Compound; Space group; Case; Theory; Remark; Result; lab value
tungsten arsenide (WAs); P6_3mc; (10-10) surface, film thickness 10.5 Å; revPBE; -; density of electronic states g(E) within roughly 0.4 eV on either side of the Fermi level 0.492 states/eV per atom; -
hexagonal close-packed Zn; -; -; GGA-PBEsol; -; "density of electronic states g(E) within roughly 0.4 eV on either side of the Fermi level 0.220 states/eV per atom; direction-averaged ωp 8.928 eV; basal-plane Drude plasma energy ħω_p 8.509 eV; free-carrier plasma energy in the c direction 9.712 eV; direction-averaged resistivity scaling figure of merit (ρ0λ) 9.776 10⁻¹⁶ Ω m²; resistivity–mean free path product in the basal plane 10.37 10⁻¹⁶ Ω m²"; plasma energy = 10 eV
Hf2Ti2CN3; R-3m; neutral nitrogen vacancy (next to 3 Hf and 3 Ti), 32-atom simulation cell; GGA-PBEsol; -; density of electronic states g(E) within roughly 0.4 eV on either side of the Fermi level 0.302 states/eV per atom; -
intermetallic ScRu2; P6_3/mmc; substitutional titanium impurity at the scandium site, 8.33% Ti substitution; SCAN; -; density of electronic states g(E) within roughly 0.4 eV on either side of the Fermi level 0.953 states/eV per atom; -
zirconium silicide (ZrSi2); Cmcm; neutral silicon vacancy (next to 4 Si and 4 Zr), 30-atom simulation cell; GGA-PBEsol; -; density of electronic states g(E) within roughly 0.4 eV on either side of the Fermi level 0.256 states/eV per atom; -
titanium molybdenum nitride (TiMo3N4); P-6m2; substitutional manganese impurity at the molybdenum site (site 2 of 2), 1/12 substitution; GGA-PBE; -; "density of electronic states g(E) within roughly 0.4 eV on either side of the Fermi level 0.448 states/eV per atom; DOS spin polarization near EF -3.03 %; total magnetic moment per cell 2.208 μB; maximum local spin moment 2.390 μB"; -
YCuAs2; P4/nmm; Ga substituting for As (4-fold site), 1 in 16; r²SCAN; -; density of electronic states g(E) within roughly 0.4 eV on either side of the Fermi level 0.261 states/eV per atom; -
niobium titanium sulfide (NbTiS4); P-6m2; neutral titanium vacancy, 24-atom simulation cell; LDA; doubtful: the cells may differ in a second way, such as a distortion that only some of them made, so their differences needn't come from the stated change; density of electronic states g(E) within roughly 0.4 eV on either side of the Fermi level 0.570 states/eV per atom; -
Ti3Co3SiGe2; P-6; -; SCAN; -; "density of electronic states g(E) within roughly 0.4 eV on either side of the Fermi level 0.604 states/eV per atom; DOS spin polarization near EF 1.57 %; maximum local spin moment 0.698 μB"; -
Ti2GaC MAX phase; P6_3/mmc; neutral titanium on the gallium site, 32-atom simulation cell; GGA-PBEsol; -; density of electronic states g(E) within roughly 0.4 eV on either side of the Fermi level 0.501 states/eV per atom; -
intermetallic ZnIn2; I4/mcm; -; LDA; -; density of electronic states g(E) within roughly 0.4 eV on either side of the Fermi level 0.399 states/eV per atom; -
Ag6AsNO8; P23; -; GGA-PBE; doubtful; density of electronic states g(E) within roughly 0.4 eV on either side of the Fermi level 0.092 states/eV per atom; -
SrAuSi3; I4mm; Pd substituting for Au, 1 in 5; r²SCAN; -; density of electronic states g(E) within roughly 0.4 eV on either side of the Fermi level 0.260 states/eV per atom; -
PtTe2; P-3m1; Bi substituting for Te, 1 in 18; PBE+D3(BJ); -; density of electronic states g(E) within roughly 0.4 eV on either side of the Fermi level 0.352 states/eV per atom; -
Ag2Ta2S3Te3; Amm2; Zn substituting for Ag, 1 in 6; GGA-PBE; -; density of electronic states g(E) within roughly 0.4 eV on either side of the Fermi level 0.218 states/eV per atom; -
C14 TiFe2; -; substitutional manganese impurity at the titanium site, 25% Mn substitution; SCAN; doubtful; "density of electronic states g(E) within roughly 0.4 eV on either side of the Fermi level 0.566 states/eV per atom; DOS spin polarization near EF -11.13 %; total magnetic moment per cell 18.27 μB; maximum local spin moment 3.617 μB"; -